Formula	Theory	Remark	Reaction threshold energy from thermochemistry at 0 K [eV]
the gas-phase dissociative ionization e⁻ + GeMeEt → GeEt + CH3⁺ + 2 e⁻	ωB97M-V//ωB97X-D3(BJ)	not checked against measurements	12.47